Calculated properties

r²SCAN+rVV10 gives WCu₄Se₅ (I4̄) a bulk modulus of 12 GPa. r²SCAN predicts that ScCe₂B₆C₃ (P6/mmm) has a bulk modulus of 176 GPa. GGA-PBE gives Ga₃Ir₃MoTi₂ (P6₃/mmc) (spin polarisation off) a bulk modulus of 191 GPa. r²SCAN predicts that CrNiSi (Pnma) has a bulk modulus of 151 GPa.